At the LDA+U level, HfPbSi₂N₄O₂ (P1, #1) shows an effective mass of electrons of 0.88 mₑ.

At the DFT (PBE) level, HfZrO₄ (P-4m2, #115) shows an effective mass of electrons of 0.88 mₑ.

According to DFT (r2SCAN), BaZrO₃ (I4/mcm, #140) (-0.5% uniaxial strain along [001]) has an effective mass of electrons of 0.52 mₑ.

According to DFT (PBEsol), Ba₂LaNbO₆ (C2/m, #12) (+1% biaxial strain in the (001) plane) has an effective mass of electrons of 0.79 mₑ.

According to WC, GeHf3O8 (C2) (+1.12% shear strain between [001] and [010]) has an effective mass of electrons of 0.81 mₑ.

At the DFT-LDA level, Al₄Se₃S (P3m1, #156) shows an effective mass of electrons of 0.76 mₑ.

At the DFT (PBE) level, Sc₂AsPO₈ (I-4m2, #119) (remark: doubtful) shows an effective mass of electrons of 0.90 mₑ.

According to DFT (r2SCAN), PbCaZr₂O₆ (I-42m, #121) (remark: doubtful) has an effective mass of electrons of 0.52 mₑ.

At the DFT (r2SCAN) level, Mg₃Cd₃SeTe₅ (P3m1, #156) shows an effective mass of electrons of 0.17 mₑ.

At the DFT-LDA level, PbSiP₂ (R3m, #160) (remark: doubtful: the gap is so narrow that the bands may be inverted) shows an effective mass of electrons of 0.30 mₑ.

According to WC, B₄AlSbAs₄ (Cm, #8) (+3% shear strain between [010] and [001]) (remark: doubtful) has an effective mass of electrons of 0.41 mₑ.

According to DFT (r2SCAN), LiInTe2 (R3m) has an effective mass of electrons of 0.11 mₑ.

According to DFT (PBE), LaScO₃ (P3m1, #156) has an effective mass of electrons of 1.04 mₑ.

According to GLLB-SC, W₂SSeTe₂ (P3m1, #156) (remark: doubtful) has an effective mass of electrons of 0.57 mₑ.

According to DFT (PBE), rhombohedral Ba₂BiTaO₆ (+1.6% biaxial strain in the (0001) plane) has an effective mass of electrons of 0.51 mₑ.

At the AM05 level, LiNbO₂ (P6₃/mmc, #194) (remark: doubtful) shows an effective mass of electrons of 1.68 mₑ.